Formula	Space group	Functional	Result
ilmenite-type calcium metaplumbate	R-3	DFT-r2SCAN	crystallographic density Dx 6.78 g cm⁻³; ΔE vs. competing phases -20 meV atom⁻¹; atomisation energy per atom 4.65 eV per atom
ThRuP	I41md	DFT-r2SCAN	crystallographic density Dx 10.17 g cm⁻³; ΔE vs. competing phases 29 meV atom⁻¹; atomisation energy per atom 6.35 eV per atom; N(EF) 0.64 per eV per atom
Pd4Al3Si	R3	DFT-r2SCAN	crystallographic density Dx 7.81 g cm⁻³; ΔE vs. competing phases 3 meV atom⁻¹; atomisation energy per atom 4.80 eV per atom; N(EF) 0.20 per eV per atom
Na4AlGe	Amm2	DFT-r2SCAN	crystallographic density Dx 1.87 g cm⁻³; ΔE vs. competing phases 131 meV atom⁻¹; N(EF) 0.44 per eV per atom